DFT results

- Fr3RhF6 in Fm-3m: r2SCAN + spin-orbit coupling r2SCAN gap with the coupling 2.70 eV
- NbMnGa$_2$ in P4/mmm: r2SCAN width of hyperbolic range 0.00 eV, mean interband ε2 from 800 to 2500 nm 35
- NdZnSn in P6$_3$/mmc: r2SCAN interband ε2 (3 eV) 15, interband ε2 (5 eV) 8.6
- LaIr$_2$Al$_5$ in Immm: r2SCAN electrons per atom (filled shells, La 5d) 2.1, band centre from the Fermi level (filled shells, La 5d) -2.40 eV, electrons per atom (filled shells, La 4f) 0.2, band centre from the Fermi level (filled shells, La 4f) -1.54 eV, electrons per atom (filled shells, Ir 5d) 8.2, band centre from the Fermi level (filled shells, Ir 5d) -3.25 eV
- Sr3Mg2Ag4 in C2/m: r2SCAN computed band gap 0.00 eV
- Ce$_2$SbON in I-4m2: r2SCAN mean Bader charge (Ce) 1.96 e, mean Bader charge (Sb) -1.20 e, mean Bader charge (O) -1.25 e, mean Bader charge (N) -1.48 e
- Ag$_3$Mn$_3$VSe$_8$ in R-3m: r2SCAN computed whole band gap of the insulating spin 1.19 eV
- CrNi$_2$Pd in P4/mmm: r2SCAN reflectance (450 nm) 64 %, reflectance (550 nm) 68 %, reflectance (633 nm) 68 %, reflectance (650 nm) 68 %
- La$_6$ScTe$_8$ in R-3: r2SCAN+rVV10 field gradient Vzz (La) -4.02 ×10²¹ V/m², field gradient's asymmetry (La) 0.36, quadrupole coupling size (La) 20.0 MHz, highest NQR line (La) 4.24 MHz, field gradient Vzz (Sc) 1.53 ×10²¹ V/m², field gradient's asymmetry (Sc) 0.00
- Ba2Sr3As3 in P63/mcm: HSE06 computed band gap 0.00 eV
- Sr2TaNb4O9 in P4/mmm: r2SCAN shear modulus 110 GPa, Young's modulus 280 GPa, Poisson ratio 0.27, density 6.98 g/cm³, hydrostatic bulk modulus 197 GPa, universal anisotropy index 0.51
- CsKAu$_4$P$_2$ in I-4m2: r2SCAN+rVV10 computed band gap 0.93 eV
- Sc$_2$GaF$_9$ in P-3m1: r2SCAN r2SCAN gap without the coupling 7.23 eV
- CrBe$_{12}$ in I4/mmm: r2SCAN mean Bader basin volume (Cr) 12.1 Å³, mean Bader basin volume (Be) 3.9 Å³
- YbMgTl$_2$ in Fm-3m: r2SCAN electrons per atom (filled shells, Yb 5d) 2.1, band centre from the Fermi level (filled shells, Yb 5d) -3.72 eV, electrons per atom (filled shells, Yb 4f) 13.8, band centre from the Fermi level (filled shells, Yb 4f) -0.48 eV, electrons per atom (filled shells, Tl 6s) 1.4, band centre from the Fermi level (filled shells, Tl 6s) -6.79 eV
- LaMgCo2Ge2 in P4mm: r2SCAN absorption of a small sphere in water (400 to 700 nm) 15 μm²/μm³, absorption of a small sphere in water (700 to 1350 nm) 6.9 μm²/μm³